Simulation summary

| Crystal | Symmetry | Case | Method | Remark | Result |
|---|---|---|---|---|---|
| borosilicate glass (BSG) with 4 B atoms per 15 Si atoms (Si30B8O72 cell) | - | reaction Si-O + H2O → Si-OH + H-O of one molecule with one Si-O bond, at a typical Si–O–Si linkage of 140°, breaking bond 1.63 Å, target Si bonded to 4 O, leaving O to 2 Si | r2SCAN+rVV10 | the glass is a bond-switching model | zero-point correction to the energy of the molecule beside the bond before it reacts (relative to the free gas and the empty glass) 0.06 eV; zero-point correction to the transition-state energy (relative to the free gas and the empty glass) 0.01 eV; zero-point correction to the reaction energy (from the free gas and the empty glass) 0.11 eV |
| H3O⁺-mediated In–Sb bond hydrolysis in In(OH)2(H2O)–SbH2 (InSb cluster model) in aqueous solution | - | reactants plus 3 explicit H2O, etchant conc. 1 M, hydrolysis route | PBE0-D3(BJ)/SMD//B3LYP-D4 | this method missed its lab check; includes the metal's uptake of water; the metal may hold too few waters | Gibbs energy of the reactant complex relative to the separated reactants (25 °C) -39.3 kJ/mol; Gibbs energy of the first transition state relative to the separated reactants (3 H transfers, 25 °C) 83.6 kJ/mol; Gibbs energy of the intermediate relative to the separated reactants (with the bond whole and no new group other than water on the metal, 25 °C) 45.1 kJ/mol; Gibbs energy of the second transition state relative to the separated reactants (In-Sb breaks, 25 °C) 66.5 kJ/mol; Gibbs energy of the product complex relative to the separated reactants (25 °C) 46.5 kJ/mol |
| monoclinic HfO2 | - | Mo_i center, M_tot = 1 μ_B at q = +5, M_tot = 2 μ_B at q = +4 | DFT-r2SCAN | the spin is unsure; an unsure charge correction; the host also self-traps holes; such energies were too low in their lab check | vertical photoionization energy (hole release from charge +5) 1.60 eV |
| SnH(OH)3 → Sn(OH)3 + H (gas phase) | - | - | ωB97M-V//ωB97X-D3(BJ) | not checked against measurements | bond dissociation energy at 0 K 3.04 eV |
| amorphous 5:1:6 indium-gallium-zinc oxide | - | Zn atom (bonded to 4 O; 2.27 Å from the defect) at an O vacancy holding two H (charge +2; as one H on metal and a hydroxyl; the missing O was bonded to 1 In and 3 Zn; nearest metals Zn at 1.8 Å, In at 2.0 Å, Zn at 2.4 Å, Zn at 2.4 Å and In at 3.6 Å) | HSE06 on r2SCAN geometries | such values missed their lab check; a learned potential made the glass; includes a lasting rearrangement of the glass; the sign means little, as η is near 1 | quadrupole coupling C_Q of ⁶⁷Zn 14.2 MHz |
| N on O's site in amorphous In-Zn oxide (In:Zn = 5:1) | - | at an O site originally bonded to In at 2.04 Å, In at 2.07 Å, In at 2.11 Å | DFT-r2SCAN | a learned potential made the glass; not checked against measurements, and a related check on crystals missed; a single hole may be bound too weakly; one site in one model | effective correlation energy U 0.27 eV |
| bare Ru(0001) versus amorphous Si3N4 with surface densities of 4.3 nm⁻² NH2 and 4.3 nm⁻² NH | - | initial uptake of bis(ethylcyclopentadienyl)ruthenium after the inhibitor aniline (100 Pa; a layer with a one-molecule gap in each cell wherever it stays), precursor partial pressure 10 Pa | transition-state theory on rev-vdW-DF2//r2SCAN+rVV10 (no better than guessing on published processes) | this method missed its lab check on sticking probabilities; first steps on ideal surfaces, not a film's selectivity; one patch of a glass that a learned potential made; the slab has a lower form; this approach missed its lab check on selectivity; uptake on Ru(0001) may be too high; uptake on Si3N4 is rough | log10 of the uptake rate on Ru(0001) over that on Si3N4 (150 °C) 24.3; log10 of the uptake rate on Ru(0001) over that on Si3N4 (250 °C) 20.7; log10 of the uptake rate on Ru(0001) over that on Si3N4 (350 °C) 18.2 |
| SiClN(CH3)2(ads) → SiN(CH3)2(ads) + Cl(ads) on Si-terminated tetragonal MoSi2(112) | - | - | r2SCAN+rVV10//rev-vdW-DF2 | not checked against measurements | reaction energy (each species adsorbed separately) 0.03 eV |
| diamond-cubic Ge | Fd-3m | N on Ge's site next to interstitial O, in its lowest form at each charge | DD-r2SCAN | - | lowest principal value of the elastic dipole (positive if it expands the crystal) (charge -1, Fermi level at the valence band top) -13.3 eV; middle principal value of the elastic dipole (positive if it expands the crystal) (charge -1, Fermi level at the valence band top) -4.4 eV; highest principal value of the elastic dipole (positive if it expands the crystal) (charge -1, Fermi level at the valence band top) 9.3 eV |
| hexagonal Rh7B3 | P63mc | r2SCAN-relaxed structure | DFT-PBEsol | - | ballistic conductance per area (across the (0001) plane) 0.485 ×10¹⁵ S/m²; ballistic conductance per area (across the (10-10) plane) 0.528 ×10¹⁵ S/m²; ballistic conductance per area (across the (11-20) plane) 0.529 ×10¹⁵ S/m²; ballistic conductance per area (across the (10-11) plane) 0.526 ×10¹⁵ S/m² |
| OH-terminated amorphous SiO2 (4.1 OH nm⁻²) | - | O atom (in C4H10AlO; bonded to C and Al; accepting an H bond from O) of reacted AlMe2(OiPr) (split into C4H10AlO (on O) and CH3 (on Si)), θ = 0.69 nm⁻² | r2SCAN on r2SCAN+rVV10 geometries | one small patch, and a learned potential made the glass; the surface is metastable, as it has a lower form; other products may be lower | Bader charge of O (ground state) -1.39 e; Bader charge of O (with the core hole, counting its charge) -0.79 e; adsorbate's gain of Bader electrons with the core hole (which overstates the charge transfer) 0.15 |
| Nb on Mo's site beside a vacancy of Te in free-standing monolayer 2H-MoTe2 | - | - | rev-vdW-DF2 | not checked against measurements | formation energy when neutral (from bcc Nb, bcc Mo and solid Te) 1.88 eV |
| RhCl(CO)* dissociation into RhCl* and CO* on Cl-precovered Rh(111) (3.0 Cl/nm²) | - | simulation cell of 1.01 nm² in the surface plane | r2SCAN+rVV10//rev-vdW-DF2 | the same calculation in rev-vdW-DF2 missed its lab check on clean surfaces' barriers; the saddle has no imaginary mode on a rigid slab; the slab's lower magnetic state isn't used | activation barrier from the adsorbed reactant 0.75 eV; reverse activation barrier from the separately adsorbed products 0.17 eV; energy of the transition state less that on the clean surface, both relative to the gas 0.27 eV |
| Be/Sb co-substituted anatase TiO2 with 1 Be and 2 Sb on the Ti sublattice per 8 f.u. | - | most stable configuration found, cell and ions fully relaxed, P1 symmetry, ideal anatase axes (a ≤ b), single-domain response at fixed strain, T = 0 K | r2SCAN+rVV10 with PBEsol's Born charges and ε∞ | this method missed its lab check | permittivity between fields of ±1 MV/cm (along b) 38.8; polarization induced by 1 MV/cm (along b, in the stiffer sense) 3.15 μC/cm²; energy density stored at 1 MV/cm (along b, in the stiffer sense) 1.52 J/cm³; polarization induced by 1 MV/cm (along b, in the softer sense) 3.54 μC/cm²; energy density stored at 1 MV/cm (along b, in the softer sense) 1.76 J/cm³ |
| bare Cu(111) slab | - | C atom (bonded to 3 H and N) of intact adsorbed MeNH2, θ = 1.14 nm⁻² | r2SCAN ΔSCF on r2SCAN+rVV10 geometries | not checked against measurements | core-level C 1s binding-energy shift (relative to C bonded to 3 H and N in gaseous MeNH2, after adding the adsorbate-free surface's work function) -0.76 eV; initial-state part of the C 1s shift (relative to C bonded to 3 H and N in gaseous MeNH2, after adding the adsorbate-free surface's work function) 1.66 eV; final-state (screening) part of the C 1s shift (relative to C bonded to 3 H and N in gaseous MeNH2, after adding the adsorbate-free surface's work function) -2.42 eV |
| ferroelectric perovskite CdTiO3 | Pna21 | - | DFT-PBEsol | the same calculation in r2SCAN+rVV10 missed its lab check; the cell is polar, so this may be a frozen ferroelectric's response | static dielectric constant (at 0 K) 111.0 |
| a-InGaO (In:Ga = 3:1) | - | O atom (bonded to 3 In and 1 Ga; 2.55 Å from the defect) at interstitial H (charge -1; as H on metal; nearest metals In at 1.8 Å, In at 2.0 Å, Ga at 2.4 Å, In at 2.9 Å and In at 3.5 Å) | LAK on r2SCAN geometries | such values missed their lab check; a learned potential made the glass; usually not the lowest form at this charge; includes a lasting rearrangement of the glass; the sign means little, as η is near 1 | quadrupole coupling C_Q of ¹⁷O -3.78 MHz |
| Al_Mo defect 0.6 Å beneath the Si-terminated (110) surface of Mo3Si | - | - | rev-vdW-DF2 | this method missed its lab check on pure metals | substitution energy (Al taken from solid Al, Mo returned to solid Mo) 0.17 eV; segregation energy (from the like site 4.1 Å deep, negative if this site is favored) -0.58 eV |
| gas-phase dissociation MoCp2(NH2)2⁻ → MoCp(NH2)2 + Cp⁻ | - | - | ωB97M-V//ωB97X-D3(BJ) | not checked against measurements; a ground state's spin is unsure | dissociation energy at 0 K 1.06 eV |
| W at the Σ7 (0001) twist grain boundary in hcp Ru | - | Ru-site substitution at the loosest site, GB area per solute 1.33 nm² | DFT-r2SCAN | this method missed its lab check | segregation energy from a substitutional site in bulk Ru (negative if bound) -0.08 eV |
| rutile-structured TiO2 with 1 magnesium substituted for titanium and 1 missing oxygen atom per 8 formula units | - | lowest in energy of the configurations sampled, (110) film fully strained on IrO2, Cm structure, undistorted rutile axes a ≤ b, monodomain at 0 K with strain held fixed | DFT-PBEsol | the same calculation in r2SCAN+rVV10 missed its lab check; functionals disagree on whether it's polar; for one orientation of the dopants; the cell is polar, so this may be a frozen ferroelectric's response; its symmetry isn't settled; undoped rutile TiO2 comes out much too soft | permittivity between fields of ±1 MV/cm (normal to the film) 73.8; polarization induced by 1 MV/cm (normal to the film, in the stiffer sense) 6.25 μC/cm²; energy density stored at 1 MV/cm (normal to the film, in the stiffer sense) 3.08 J/cm³ |
| the aqueous cleavage of the Ge-Si bond of GeH(GeH3)(SiH3)-SiH3 (a cluster model of SiGe) by HF | - | 3 further explicit waters, etchant at 1 mol/L, direct path with no adduct | ωB97M-V/C-PCM//B3LYP-D4 | this method missed its lab check | Gibbs energy of the reactant complex relative to the separated reactants (25 °C) 43.8 kJ/mol; Gibbs energy of the transition state relative to the separated reactants (Ge-F forms, Ge-Si breaks and 3 H transfers, 25 °C) 191.8 kJ/mol; Gibbs energy of the product complex relative to the separated reactants (25 °C) 45.9 kJ/mol |
| Pt(CH2)(ads) on Pt(111) | - | - | rev-vdW-DF2 | - | shortest bond from adsorbate Pt to surface Pt 2.56 Å; shortest bond from adsorbate C to surface Pt 2.02 Å; Pt-C bond length within the adsorbate 1.97 Å; C-H bond length within the adsorbate 1.10 Å |
| Si_Ga substitutional defect at the 180° DW on (10-10) in wz-GaN | - | IDB* zigzag wall, q = +1, 99 Å² of wall per defect | PBEsol on r2SCAN+rVV10 geometries | not checked against measurements; uncorrected for its images' field, which can attract the wall | binding energy to the wall (positive if they attract) 0.175 eV; size of its energy difference between the two domains 0.000 eV |
| gas-phase ion-pair formation e⁻ + Ir(allyl)2 → Ir(allyl)⁺ + allyl⁻ + e⁻ | - | - | r2SCAN-D4//ωB97X-D3(BJ) | not checked against measurements | thermochemical threshold energy at 0 K 10.29 eV |
| the gas-phase ion-pair formation e⁻ + TeCl(NHMe) → Te(NHMe)⁺ + Cl⁻ + e⁻ | - | - | PBE0-D3(BJ)//ωB97X-D3(BJ) | not checked against measurements; a ground state's spin is unsure | thermochemical threshold energy at 0 K 7.02 eV |
| beta-Si3N4 | - | V_Si–C_Si, charge 0, spin 1, about C1 symmetry, nucleus: Si with 4 N at 1.70 to 1.80 Å, 1.7 Å from the atom with the most spin | DD-PBE0 on HSE06 geometries | the ground state is unsure | net spin on the atom (in its Voronoi cell) 0.003 electrons |
| gas-phase dissociative electron attachment e⁻ + TaEtCl → TaEt + Cl⁻ | - | - | B2GP-PLYP-D3(BJ)//ωB97X-D3(BJ) | not checked against measurements; a ground state's spin is unsure | thermochemical threshold energy at 0 K 1.70 eV |
| iridium replacing one aluminum atom in the outermost layer of the (110) surface of NiAl terminated by aluminum and nickel | - | - | rev-vdW-DF2 | - | height of Ir above the clean surface's top atoms -0.14 Å; displacement of Ir from the lattice site 0.14 Å; distance from Ir to the nearest Ni 2.54 Å; distance from Ir to the nearest Al 2.69 Å; Bader charge of Ir -1.16 e; largest displacement of a host atom 0.19 Å |
| one Cd atom on free-standing pristine monolayer 1H-MoTe2 | - | - | rev-vdW-DF2 on r2SCAN+rVV10 geometries | not checked against measurements; assumes that the spin changes freely | barrier to pass through the sheet from where it lands 3.06 eV |
| low-density amorphous InGaZnO4 (5.24 g/cm³) | - | O atom (bonded to 2 In and 1 Ga; 3.05 Å from the defect) at an O vacancy (charge +2; the missing O was bonded to 2 In and 2 Zn; nearest metals Zn at 2.3 Å, In at 2.5 Å, Zn at 3.1 Å, Ga at 3.3 Å and In at 3.3 Å) | HSE06 on r2SCAN geometries | such values missed their lab check; a learned potential made the glass | quadrupole coupling C_Q of ¹⁷O 5.68 MHz |
| hexagonal GaN | P63mc | wurtzite-type, uniaxial tension along [0001] superimposed on a constant 8 GPa hydrostatic pressure, other stresses relaxed, stress and strain excluding the hydrostatic preload | DFT-r2SCAN | - | transverse strain (perpendicular to the load and to [2-1-10], at 15% tensile strain) -1.8 %; transverse strain (perpendicular to the load and to [2-1-10], at 15.8% tensile strain) -1.7 %; transverse strain (perpendicular to the load and to [2-1-10], at 17.5% tensile strain) -1.7 %; transverse strain (perpendicular to the load and to [2-1-10], at 20% tensile strain) -1.3 % |